Within DFT (PBEsol), TiWO₅ (titanium tungsten oxide) (I4mm, No. 107) (with the lattice vectors of HfWO₅) (remark: doubtful) is found to have a conduction-band effective mass of 0.40 mₑ.
MnRuO₃ (manganese ruthenium oxide) (R3c, No. 161) (-1% equibiaxial strain in (0001)) was studied in CHGNet 0.3.0 (machine-learned potential), where its energy difference ΔE with respect to the unstrained lattice equals 0.631 meV per atom and its mean in-plane normal stress in the tension-positive convention equals -0.964 GPa.
Within DFT (PBEsol), In₃AsSb₂ (I4̄m2, No. 119) (+2.25% biaxial (001) strain at constant perpendicular cell length) is found to have a softest optical mode frequency at q = 0 (negative if unstable) of 38.43 1/cm.
Within HSE06@PBE, ordered Ga₀.₅In₁.₅O₃ (R3, No. 146) is found to have a computed lowest direct bandgap of 2.973 eV.
Within rSCAN, gallium monoarsenide is found to have a computed lowest direct bandgap of 0.919 eV. In the lab, it shows a band gap of 1.43 eV (bulk).
Ag₆AsPO₈ (P23, No. 195) (at a pressure of 8 GPa) was studied in DFT (PBE) (remark: doubtful), where its electronic DOS in a window of about ±0.4 eV centered on the Fermi energy equals 0.075 states/eV per atom.
GaB₅N₅P (P3m1, No. 156) (-2.4% equibiaxial strain in (0001)) was studied in DFT (PBE), where its εzz (z normal to the (0001) plane) equals 0.708 %.
Al₃As₂Sb (I4̄m2, No. 119) was studied in DFT (r2SCAN), where its computed band gap equals 1.49 eV.